* wurtzite Al0.67Sc0.33N with 8.33% La on the cation sublattice, (0001) film, biaxial strain ε = +2%, one quasi-random cation arrangement in an Al28Sc16La4N48 cell: r2SCAN meta-GGA (remark: not checked against measurements) cell parameter a 3.400 angstrom, c-axis lattice constant 4.994 angstrom
* complex of W_Mo and a nearby H adatom in unsupported monolayer 2H-MoSe2: dielectric-dependent range-separated hybrid r²SCAN (remark: the same atoms are lower as another defect; such values missed their lab check) donor level (+1/0) above Ev 1.11 eV, donor level (+1/0) below Ec 1.32 eV, absolute (+1/0) transition level (vacuum level = 0) -4.87 eV, acceptor level (0/−1) above Ev 2.00 eV, acceptor level (0/−1) below Ec 0.44 eV, absolute (0/-1) transition level (vacuum level = 0) -3.99 eV